crystal & space group & functional & result \\
\hline
Mo$_{3}$U$_{3}$Cs$_{4}$O$_{20}$ & P1 & r2SCAN shifted to the HSE06 gap & long-wavelength refractive index 1.86; ε$_{inf}$ 3.45; real refractive index (589 nm) 1.90; long-wavelength refractive-index anisotropy 0.053; optical birefringence at 589 nm 0.043; reciprocal dispersive power 29 \\
AgBiO(SeO4) & C2/c & r2SCAN shifted to the HSE06 gap + spin-orbit coupling & long-wavelength refractive index 2.20; ε$_{inf}$ 4.83; real refractive index (589 nm) 2.34; long-wavelength refractive-index anisotropy 0.415; optical birefringence at 589 nm 0.563; optical absorption edge at 1 μm⁻¹ (direct transitions only) 1.67 eV \\
AgTlNaCl$_{3}$ & P2$_{1}$/m & r2SCAN+rVV10 shifted to the HSE06 gap & long-wavelength refractive index 1.91; ε$_{inf}$ 3.66; real refractive index (589 nm) 1.97; long-wavelength refractive-index anisotropy 0.039; optical birefringence at 589 nm 0.047; reciprocal dispersive power 22 \\
Nb$_{2}$AgF$_{11}$ & Ibam & r2SCAN shifted to the HSE06 gap & long-wavelength refractive index 1.62; ε$_{inf}$ 2.61; real refractive index (589 nm) 1.64; long-wavelength refractive-index anisotropy 0.072; optical birefringence at 589 nm 0.083; reciprocal dispersive power 32 \\
ZrCe$_{2}$Se$_{5}$ & Pnma & r2SCAN shifted to the HSE06 gap & long-wavelength refractive index 2.98; ε$_{inf}$ 8.91; real refractive index (589 nm) 3.35; long-wavelength refractive-index anisotropy 0.119; optical birefringence at 589 nm 0.133; optical absorption edge at 1 μm⁻¹ (direct transitions only) 1.47 eV \\
BaFeC$_{2}$O$_{6}$ & P-1 & r2SCAN+U shifted to the HSE06 gap & long-wavelength refractive index 1.72; ε$_{inf}$ 2.98; real refractive index (589 nm) 1.75; long-wavelength refractive-index anisotropy 0.188; optical birefringence at 589 nm 0.201; reciprocal dispersive power 46 \\
Au(NO2)(NO3)4 & P21/c & r2SCAN+rVV10 shifted to the HSE06 gap & long-wavelength refractive index 1.83; ε$_{inf}$ 3.36; real refractive index (589 nm) 1.89; long-wavelength refractive-index anisotropy 0.106; optical birefringence at 589 nm 0.137; reciprocal dispersive power 17 \\
KNaV$_{4}$O$_{9}$·2H$_{2}$O & C2/c & r2SCAN+U shifted to the HSE06 gap & long-wavelength refractive index 1.76; ε$_{inf}$ 3.09; real refractive index (589 nm) 1.79; long-wavelength refractive-index anisotropy 0.204; optical birefringence at 589 nm 0.212; reciprocal dispersive power 32 \\
Rb2BeSiSe4 & Fddd & r2SCAN+rVV10 shifted to the HSE06 gap & long-wavelength refractive index 2.06; ε$_{inf}$ 4.23; real refractive index (589 nm) 2.13; long-wavelength refractive-index anisotropy 0.113; optical birefringence at 589 nm 0.127; reciprocal dispersive power 20 \\
SrGeOS & Pbcm & r2SCAN shifted to the HSE06 gap & long-wavelength refractive index 2.15; ε$_{inf}$ 4.64; real refractive index (589 nm) 2.26; long-wavelength refractive-index anisotropy 0.084; optical birefringence at 589 nm 0.110; reciprocal dispersive power 15 \\
Zn$_{4}$P$_{6}$N$_{12}$Se & I-43m & r2SCAN shifted to the HSE06 gap & long-wavelength refractive index 2.02; ε$_{inf}$ 4.07; real refractive index (589 nm) 2.05; reciprocal dispersive power 42; optical absorption edge at 1 μm⁻¹ (direct transitions only) 6.03 eV; calculated absorption onset relative to the band gap 0.18 eV \\
Cu$_{2}$LiKSe$_{2}$ & P-3m1 & r2SCAN shifted to the HSE06 gap & long-wavelength refractive index 2.55; ε$_{inf}$ 6.50; real refractive index (589 nm) 2.87; long-wavelength refractive-index anisotropy 0.368; optical birefringence at 589 nm 0.613; optical absorption edge at 1 μm⁻¹ (direct transitions only) 1.51 eV \\
NbYSrBaO$_{6}$ & P222 & r2SCAN shifted to the HSE06 gap & long-wavelength refractive index 2.03; ε$_{inf}$ 4.12; real refractive index (589 nm) 2.08; long-wavelength refractive-index anisotropy 0.005; optical birefringence at 589 nm 0.005; reciprocal dispersive power 31 \\
LuOHSe & P2$_{1}$/m & r2SCAN shifted to the HSE06 gap & long-wavelength refractive index 2.27; ε$_{inf}$ 5.14; real refractive index (589 nm) 2.36; long-wavelength refractive-index anisotropy 0.248; optical birefringence at 589 nm 0.302; reciprocal dispersive power 18 \\
Cs$_{2}$Pd(N$_{3}$)$_{4}$ (cesium tetraazidopalladate(II)) & P2$_{1}$/c & r2SCAN shifted to the HSE06 gap & long-wavelength refractive index 1.91; ε$_{inf}$ 3.64; real refractive index (589 nm) 2.00; long-wavelength refractive-index anisotropy 0.478; optical birefringence at 589 nm 0.567; reciprocal dispersive power 12 \\
CuBiGe$_{2}$O$_{6}$ & C2/c & r2SCAN shifted to the HSE06 gap + spin-orbit coupling & long-wavelength refractive index 2.07; ε$_{inf}$ 4.28; real refractive index (589 nm) 2.19; long-wavelength refractive-index anisotropy 0.114; optical birefringence at 589 nm 0.205; optical absorption edge at 1 μm⁻¹ (direct transitions only) 2.40 eV \\
Li8Sb2Se & Immm & r2SCAN shifted to the HSE06 gap & long-wavelength refractive index 2.66; ε$_{inf}$ 7.09; real refractive index (589 nm) 3.08; long-wavelength refractive-index anisotropy 0.075; optical birefringence at 589 nm 0.314; optical absorption edge at 1 μm⁻¹ (direct transitions only) 1.95 eV \\
TiTaV2O6 & P1 & r2SCAN+U shifted to the HSE06 gap & long-wavelength refractive index 2.47; ε$_{inf}$ 6.10; real refractive index (589 nm) 2.90; long-wavelength refractive-index anisotropy 0.087; optical birefringence at 589 nm 0.196; optical absorption edge at 1 μm⁻¹ (direct transitions only) 2.24 eV \\
PbCuCoF6 & C2/c & r2SCAN+U shifted to the HSE06 gap & long-wavelength refractive index 1.61; ε$_{inf}$ 2.59; real refractive index (589 nm) 1.63; long-wavelength refractive-index anisotropy 0.038; optical birefringence at 589 nm 0.043; reciprocal dispersive power 34 \\
Fe$_{2}$CeBr$_{8}$ & C2/m & r2SCAN+U+rVV10 shifted to the HSE06 gap & long-wavelength refractive index 2.48; ε$_{inf}$ 6.15; real refractive index (589 nm) 1.98; long-wavelength refractive-index anisotropy 0.870; optical birefringence at 589 nm 0.207; optical absorption edge at 1 μm⁻¹ (direct transitions only) 0.54 eV \\
SnAu$_{3}$P$_{7}$ & P2$_{1}$/m & r2SCAN shifted to the HSE06 gap & long-wavelength refractive index 4.18; ε$_{inf}$ 17.5; real refractive index (589 nm) 4.89; long-wavelength refractive-index anisotropy 0.276; optical birefringence at 589 nm 0.844; optical absorption edge at 1 μm⁻¹ (direct transitions only) 1.06 eV \\
UO$_{2}$Cl$_{2}$ (uranyl chloride) & Pnma & r2SCAN shifted to the HSE06 gap + spin-orbit coupling & long-wavelength refractive index 1.97; ε$_{inf}$ 3.89; real refractive index (589 nm) 2.07; long-wavelength refractive-index anisotropy 0.182; optical birefringence at 589 nm 0.284; reciprocal dispersive power 10 \\
MnK$_{2}$Br$_{4}$Cl$_{2}$ & I4/mmm & r2SCAN+U+rVV10 shifted to the HSE06 gap & long-wavelength refractive index 2.24; ε$_{inf}$ 5.03; real refractive index (589 nm) 3.06; long-wavelength refractive-index anisotropy 0.263; optical birefringence at 589 nm 0.868; optical absorption edge at 1 μm⁻¹ (direct transitions only) 1.42 eV \\
ZnUO$_{4}$ (zinc uranate) & Cmmm & r2SCAN shifted to the HSE06 gap + spin-orbit coupling & long-wavelength refractive index 2.17; ε$_{inf}$ 4.69; real refractive index (589 nm) 2.24; long-wavelength refractive-index anisotropy 0.233; optical birefringence at 589 nm 0.264; reciprocal dispersive power 21 \\